First-principles data

diffusion Monte Carlo on cohesion (with LDA's fixed nodes) gives Ca3AsN (Pm-3m, no. 221) a cohesive energy by diffusion Monte Carlo of 3.84 eV per atom.

DFT-r2SCAN gives Nb5Si3H (I4/mcm, no. 140) (nonmagnetic calculation) a calculated band gap of 0.00 eV.

optB86b-vdW predicts that YC (C2/m, no. 12) has a net magnetic moment of 0.00 μB/atom.

r²SCAN+rVV10 predicts that Nd2MoTe4O14 (P-1) (remark: 4f moments left out) has a net magnetic moment of 0.00 μB/atom.

DFT-r2SCAN gives Cu3Cr3Te8 (R-3m, no. 166) a formation energy of -0.28 eV/atom.

DFT-HSE06 predicts that NaBiHf2O6 (Pmn2_1, no. 31) has a net magnetic moment of 0.00 μB/atom.

DFT-HSE06 predicts that ZnIn2SnO6 (R3, no. 146) has a calculated band gap of 3.02 eV.

DFT-r2SCAN predicts that a (0001)-oriented MgZr2H6 surface (P-3m1, no. 164) has a surface energy of 0.86 J/m2.

r²SCAN+rVV10 gives Cs2PbCl6 (Fm-3m, no. 225) a net magnetic moment of 0.00 μB/atom.

derived from the RPA on formation and cohesion (on r²SCAN's orbitals) gives CaLaMgTaO6 (Pc) a formation energy per O atom by the RPA of -5.63 eV.

DFT-r2SCAN gives a (10-10)-oriented FeCo4Al surface (P3m1, no. 156) a surface energy of 2.55 J/m2.

HSE06+D3 gives Bi2Ge2Se5 (P-3m1) a volume of 24.6 Å³/atom.